First-principles data

| Compound | Symmetry | Method | Result |
|---|---|---|---|
| Mg30HgZnSe31 | Pm | the study of doping limits (r2SCAN+rVV10, against HSE06's band edges) | n-type doping limit below the CBM 0.88 eV; p-type pinning level E_pin − E_VBM 0.90 eV; min(n-type doping limit below CBM, p-type doping limit above VBM) 0.88 eV |
| In4Se3 | Pnnm | the study of doping limits (r2SCAN+rVV10, against HSE06's band edges) | n-type doping limit below the CBM -0.21 eV; p-type pinning level E_pin − E_VBM 0.26 eV |
| YInSe3 | R3m | the study of doping limits (r2SCAN+rVV10, against HSE06's band edges) | n-type doping limit below the CBM -0.42 eV; p-type pinning level E_pin − E_VBM 0.38 eV |
| SrBi6O4(PO4)4 | P-1 | the study of doping limits (r2SCAN, against HSE06's band edges) | n-type doping limit below the CBM 1.44 eV; p-type pinning level E_pin − E_VBM 1.85 eV |